[r²SCAN] CuGa2TaN4 (#31): bulk modulus K = 174 GPa
[r²SCAN] La3GdO4Cl4 (#25): bulk modulus K = 76 GPa
[r²SCAN] V2Si4O13 (#1): bulk modulus K = 17 GPa
[r²SCAN] Ag2Au7Al3O6 (#12): bulk modulus K = 167 GPa
[r²SCAN] Ti3TaO3N (#25): bulk modulus K = 246 GPa
[LDA] Mg3Ag5 (#115): bulk modulus K = 95 GPa
[r2SCAN+rVV10] InAlN2 (Cm): bulk modulus K = 176 GPa
[r²SCAN] RaBa3Al8O16 (#162): bulk modulus K = 96 GPa
[r²SCAN] TlGa2N3 (#36): bulk modulus K = 163 GPa
[r2SCAN+U] Ag6Mn5PoF36 (P1): bulk modulus K = 29 GPa
[r²SCAN] Ga4Al12GeAs15 (#160): bulk modulus K = 73 GPa
[r2SCAN+rVV10] TlAg3F6 (#14): bulk modulus K = 55 GPa